Simulation summary

r2SCAN+U run on Ag3Mn4ZrO12 in Im-3, no. 204 finished: reflectance at 450 nm = 30 %, reflectance at 550 nm = 31 %, reflectance at 633 nm = 29 %, reflectance at 650 nm = 28 %
r²SCAN run on Ba2Pt6SnGe in C2/m finished: reflectance at 450 nm = 54 %, reflectance at 550 nm = 54 %, reflectance at 633 nm = 54 %, reflectance at 650 nm = 54 %
r2SCAN+rVV10 run on Ba2Ag4SnBi3 in P-4m2, no. 115 finished: reflectance at 450 nm = 44 %, reflectance at 550 nm = 43 %, reflectance at 633 nm = 39 %, reflectance at 650 nm = 38 %
r²SCAN run on LaCo2Ge in P63/mmc, no. 194 finished: reflectance at 450 nm = 44 %, reflectance at 550 nm = 51 %, reflectance at 633 nm = 57 %, reflectance at 650 nm = 57 %
r2SCAN+rVV10 run on Ba2Ag2Br in R-3m finished: reflectance at 450 nm = 35 %, reflectance at 550 nm = 46 %, reflectance at 633 nm = 49 %, reflectance at 650 nm = 49 %
r²SCAN run on Zr2Ni6Zn in C2/m finished: reflectance at 450 nm = 55 %, reflectance at 550 nm = 55 %, reflectance at 633 nm = 61 %, reflectance at 650 nm = 62 %
r²SCAN run on Y2MgRh3Ge4 in P-4m2, no. 115 finished: reflectance at 450 nm = 41 %, reflectance at 550 nm = 42 %, reflectance at 633 nm = 53 %, reflectance at 650 nm = 54 %
r2SCAN+rVV10 run on LaY4Bi5 in Immm, no. 71 finished: reflectance at 450 nm = 41 %, reflectance at 550 nm = 41 %, reflectance at 633 nm = 41 %, reflectance at 650 nm = 41 %